## Rb2K3PuO6 in C2/m
r2SCAN+U results
magnetic polarization J: 0.051 T

## Sn5Fe13Th4 in P4/mbm, #127
DFT (r2SCAN) results
magnetic polarization J: 0.94 T
spin polarization of the density of states at the Fermi level: -26 %